Simulation summary

With DFT (PBEsol), we obtain for the band of the wag of SiH2 bonded to two Si (one mode per cell) at the reacting site before the step Si2H5* → SiH* + SiH4(g) (at two bonded surface atoms (Si-Si2H5 and Si-H)) on Si(110) with adsorbed H covering the rest of the surface (1.3 nm² cell) (remark: not checked against measurements; rough, from few k-points) an infrared intensity per cell, sum of the two in-plane polarizations of 15 km/mol.